hydrogenated amorphous silicon, with 10% H (modelled as H12Si108), reaction Si-Si + HBr → Si-Br + H-Si of one molecule with one Si-Si bond, at one 2.33 Å bond picked for a low transition state, with the attacked Si bonded to 4 Si, and the leaving Si to 4 Si at angles of 89°, 111° and 134° to the bond by r2SCAN+rVV10 (remark: barely checked against measurements; a learned potential made the glass; other bonds change too; some cells of the glass have a lower form; probably about 0.2 eV too low, to judge by coupled cluster on molecules; the attacked bond doesn't fully break) -> transition-state energy relative to the gas-phase molecule and pristine glass -0.13 eV
amorphous SiO₂ (densified), reaction Si-O + HCl → Si-Cl + H-O of one molecule with one Si-O bond, lowest among the bonds of this kind examined by rev-vdW-DF2 on r2SCAN+rVV10 geometries (remark: barely checked against measurements; the glass is a bond-switching model; probably about 0.2 eV too low, to judge by coupled cluster on molecules; a higher saddle may lie on the way) -> transition-state energy relative to the gas-phase molecule and pristine glass 0.74 eV
(0001) surface of β-Si₃N₄ terminated by OH (6.0 nm⁻²) and NH (6.0 nm⁻²), etch step (*N)SiF3 + HCl(g) → *NH + SiClF3(g) (HCl breaking the last Si-N back bond; once the site has reacted with 2 HF), 1.50 nm² supercell by RPBE//r2SCAN+rVV10 (remark: r2SCAN+rVV10 missed its lab check on barriers; a higher saddle may lie on the way; the reference surface relaxed to a lower form; the surface is metastable, as it has a lower form) -> transition-state energy relative to the separated reactants 1.21 eV, backward activation energy Ea,b (adsorbed products as reference) 1.78 eV